Computed values

amorphous InGaZnO4, In atom (with a share of the trapped electrons; neighbours O at 2.17, 2.22 and 2.23 Å; nearest metal Zn at 2.58 Å; 1.42 Å from the defect) at an O vacancy holding one H (charge -1; as H on metal; the missing O was bonded to 1 In and 3 Zn; nearest metals In at 1.4 Å, Zn at 2.2 Å, Zn at 2.4 Å, Zn at 3.0 Å and In at 3.2 Å) by r2SCAN (remark: not checked against measurements; a learned potential made the glass; metals trap two of the electrons, and in HSE06 such forms are almost never as stable as charge +1; includes a lasting rearrangement of the glass; without the cell's charged background, about 0.2 eV higher per unit of positive charge; with the core hole its sign may differ) -> ΔE_B(In 1s, initial state) with respect to the pristine-film In average 0.19 eV, initial-state In 1s core-level binding energy shift relative to the same atom in the defect-free structure 0.20 eV
gas-phase oxidative addition Mo(CH2CHCH2)Cp(CO) + SiH4 → MoH(CH2CHCH2)(SiH3)Cp(CO) by ωB97X-D3(BJ) (remark: the bond is only partly broken in the product) -> Δ_rS(298 K, 1 bar) -165.4 J/(mol K), zero-point vibrational energy contribution to the heat of reaction 14.7 kJ/mol